Calculated properties

HSE06 run on Hg3Cd5S7Se (P3m1), on the lattice of Hg3Zn5S7Se finished: mean distance to the nearest neighbour = 2.437 Å, mean distance from the Cd site to its 4 nearest neighbours = 2.448 Å
r2SCAN run on VSe (P63/mmc), +2% biaxial strain in the (0001) plane, other dimensions held (remark: not the ground state) finished: mean distance to the nearest neighbour = 2.717 Å, shortest distance from V to its first shell of neighbours = 2.717 Å, longest distance from V to its first shell of neighbours = 3.099 Å
r2SCAN run on Ga4Al2As3Bi3 (P3m1, No. 156), +5.4% shear strain between [11-20] and [0001] finished: mean distance to the nearest neighbour = 2.538 Å, shortest distance from Bi to its first shell of neighbours = 2.650 Å, longest distance from Bi to its first shell of neighbours = 2.748 Å
PBEsol run on MnFe2Ni8 (C2/m), +3.6% uniaxial strain along [100], other dimensions held finished: mean distance to the nearest neighbour = 2.457 Å, shortest distance from Fe to its first shell of neighbours = 2.440 Å, longest distance from Fe to its first shell of neighbours = 2.582 Å
HSE06 run on Ca2TeSe2 (I4/mmm, No. 139), on the lattice of Ba2TeSe2 finished: mean distance to the nearest neighbour = 2.897 Å, mean distance from the Ca site to its 5 nearest neighbours = 3.178 Å
HSE06 run on Cu2CdGeSe2Te2 (C2), -2.4% biaxial strain in the (010) plane, other dimensions held finished: mean distance to the nearest neighbour = 2.457 Å, shortest distance from Se to its first shell of neighbours = 2.377 Å, longest distance from Se to its first shell of neighbours = 2.644 Å
PBEsol run on AuMn (P4/mmm, No. 123), on the lattice of MnPd finished: mean distance to the nearest neighbour = 2.671 Å, mean distance from the Au site to its 12 nearest neighbours = 2.705 Å
r2SCAN run on La2PdCuSi4 (Amm2), on the lattice of La2NiCuSi4 finished: mean distance to the nearest neighbour = 2.562 Å, mean distance from the Pd site to its 5 nearest neighbours = 2.415 Å